Calculated properties

formula & symmetry & case & method & perpendicular strain ε$_{⊥}$ along the (10$\bar{1}$0) normal [%] \\
\hline
SnPbSe2 & R-3m & -1.2% biaxial strain in the (10-10) plane & PBEsol & 1.129 \\